Computed values

| Formula | Symmetry | Method | Spin splitting ΔEVB [meV] | Valence-band spin-splitting coefficient α [eV Å] | Spin splitting of the conduction band [meV] | Spin-splitting coefficient α for conduction electrons [eV Å] |
|---|---|---|---|---|---|---|
| K2H2Se | C2/c | r2SCAN + SOC | 0.00 | 0.00 | 0.00 | 0.00 |